When vuagnatite (CaAlSiO₄(OH)) (absolute temperature 300 K) is calculated with DFT-r2SCAN, the phonon frequency below which 50% of the heat is carried for a grain size of 100 nm is 109 cm⁻¹ and the phonon frequency below which 90% of the heat is carried for a grain size of 100 nm is 275 cm⁻¹.

We ran HSE06 + spin-orbit coupling on hole carriers in BaTiO₃ in C222₁ and found that its thermopower at 900 K for a doping level of 1e+18 cm⁻³ is 810 μV/K, its thermopower at 900 K for a doping level of 1e+19 cm⁻³ is 612 μV/K, its thermopower at 900 K for a doping level of 1e+20 cm⁻³ is 415 μV/K and its thermopower at 900 K for a doping level of 1e+21 cm⁻³ is 229 μV/K.